{"compound": "rhombohedral MnTcO3", "space_group": "#148", "method": "r2SCAN+U", "magnetic moment per atom [μB/atom]": 0.00}
{"compound": "monoclinic GaCrSe3", "space_group": "#12", "method": "DFT-PBE", "highest magnetic moment on any atom [Bohr magnetons]": 2.77, "saturation magnetization [T]": 0.00, "energy change from FM to the most stable non-FM ordering [meV per magnetic atom]": -12}
{"compound": "trigonal MnFe3Co2", "space_group": "#164", "method": "DFT (r2SCAN)", "highest magnetic moment on any atom [Bohr magnetons]": 3.29, "saturation magnetization [T]": 2.47, "absolute DOS spin polarization at EF [%]": 62, "energy change from FM to the most stable non-FM ordering [meV per magnetic atom]": 136}
{"compound": "hexagonal ordered Cs0.5Li0.5VCl3", "space_group": "#187", "method": "r2SCAN+rVV10", "mass density [g/cm^3]": 2.74, "energy above the convex hull of competing phases [meV per atom]": 97, "cohesive energy [eV atom⁻¹]": 3.92}